{"formula": "adsorbed CH₂CCHC on Rh(111)", "xc": "rev-vdW-DF2", "shortest C-Rh distance (adsorbate C, surface Rh) [Å]": 1.94, "longest C-C bond length in the adsorbate [Å]": 1.45, "C–H bond distance in the adsorbate [Å]": 1.10}